| Formula | Space group | System | Theory | Remark | Result |
|---|---|---|---|---|---|
| W3MoC4 | Imm2 | (100) face, 7.2 Å film | WC | doubtful: it includes the strain energy of another functional's geometry | surface energy γ 4.12 J/m^2 |
| Cd3S2Te | Imm2 | (100) surface, 8.5 Å film | hybrid DFT (HSE06) | - | theoretical Eg^dir 2.467 eV |
| Ba8Pd3Cu | R-3m | Ni substituting for Pd, 1 in 6 | r²SCAN+rVV10 | - | density of states N(E) averaged over approximately EF ± 0.4 eV 0.769 states/eV per atom |
| Sr2IrPdO6 | P-1 | neutral Li interstitial defect, 30-atom cell | r²SCAN+D3(BJ) | - | density of states N(E) averaged over approximately EF ± 0.4 eV 0.224 states/eV per atom; spin polarisation near the Fermi level -79.61 %; total spin moment per cell 7.999 Bohr magnetons; maximum local spin moment 1.169 Bohr magnetons |